Simulation summary

H interstitial near SiO2 on both polar faces of Al0.25Ga0.75N, 1.5 Å into the amorphous SiO2 from interface 1, the metal face, (0001), of Al0.25Ga0.75N against SiO2, bonded to 1 O at charge +1, bonded to 1 Ga at charge -1
functional: TASK
remark: one site in one model; the same calculation in HSE06 missed its lab check
thermodynamic charge transition level ε(+1/-1) referenced to the Al0.25Ga0.75N valence band maximum: 2.11 eV

near-interfacial oxygen vacancy in the Al2O3/Al0.25Ga0.75N(0001) system, 0.8 Å into the amorphous Al2O3 from interface 1, the Ga face, (0001), of Al0.25Ga0.75N against Al2O3, at a site bonded to 2 Al + 1 Ga
functional: TASK
remark: one site in one model; a lower structure may be missing; the same calculation in HSE06 missed its lab check
thermodynamic charge transition level ε(+2/0) referenced to the Al0.25Ga0.75N valence band maximum: 1.70 eV

an N dangling bond (backed by two Si) near the interface of Si3N4 on the polar faces of Al0.25Ga0.75N, 2.8 Å into the amorphous Si3N4 from interface 1, the metal face, (0001), of Al0.25Ga0.75N against Si3N4
functional: r2SCAN
remark: one site in one model; one charge is only metastable; the glass itself may hold the carrier; the same calculation in HSE06 missed its lab check
thermodynamic charge transition level ε(+1/0) referenced to the Al0.25Ga0.75N valence band maximum: 0.38 eV